Computed values

## amorphous InGaZnO4 (cooled at 270 K/ps), O atom (of a hydroxyl; neighbours Zn at 1.96 Å (which has 4 O), Zn at 1.99 Å (4 O), Zn at 2.16 Å (5 O); H at 0.990 Å; 0.99 Å from the defect) at an O vacancy holding two H (charge +2; as one H on metal and a hydroxyl; the missing O was bonded to 2 Ga and 1 Zn; nearest metals Ga at 1.8 Å, Zn at 1.9 Å, Ga at 2.4 Å, In at 2.8 Å and Zn at 3.6 Å)
r2SCAN meta-GGA results
remark: such values missed their lab check; a learned potential made the glass; includes a lasting rearrangement of the glass
C_Q (e²qQ/h) of ¹⁷O: -4.51 MHz
asymmetry parameter η of the electric field gradient tensor: 0.42